Simulation summary

| Compound | Case | Method | Remark | Result |
|---|---|---|---|---|
| the second intermediate in the aqueous cleavage of the Sn-O bond of Sn(OH)3-OZn(OH)(H2O)2 (a cluster model of an oxide of In, Ga, Zn or Sn, such as IGZO or ITO) by H3PO4 | 3 further explicit waters, etchant at 1 mol/L, a path on which the metal first binds the new group; at this point: with the bond whole and a new group other than water on the metal | ωB97M-V/SMD//B3LYP-D4 | - | Sn-O Wiberg bond order (bond to the leaving group) 0.24; intrinsic atomic orbital charge on the central Sn 1.94 e; intrinsic atomic orbital charge on the leaving O -0.82 e |
| reaction Ru(Me-amd)2* → Ru(CH3NC(CH2)NCH3)(Me-amd)* + H* on Ru(10-11) | Me-amd: N,N'-dimethylacetamidinate | RPBE//rev-vdW-DF2 | this method puts whole depositions too far uphill | reaction energy (each species adsorbed separately) -0.33 eV |
| a-Al₂O₃ with an OH site density of 7.2 sites/nm² | MoCl5 adsorbed on a full inhibitor layer of pyrrole (bound by pyrrole + OH* → C4H4N* + H2O; 2.7 per nm²), slab cell with a surface area of 1.11 nm² | HSE06-D3(BJ)//r2SCAN+rVV10 | not checked against measurements; one patch of a glass that a learned potential made; the slab has a lower form | molecular adsorption energy (negative if bound) -1.72 eV |
| the reaction chain-C6* → 2 CCC* on Si-terminated MnP-type RhSi(011) (axes b < a < c) | chain-C6: a chain of bare carbon atoms | rev-vdW-DF2 | - | C-C distance in the transition state (breaking bond) 2.10 Å; magnitude of the transition state's imaginary frequency (rigid slab) 377 cm-1; net Bader charge on the adsorbate in the transition state -3.35 e; zero-point correction to the forward barrier -0.10 eV |